Simulation summary

| formula | space group | theory | formation energy [eV per atom] |
|---|---|---|---|
| trigonal ordered Rb$_{0.5}$K$_{1.5}$NaAs | P3m1 | GGA-PBEsol | -0.4 |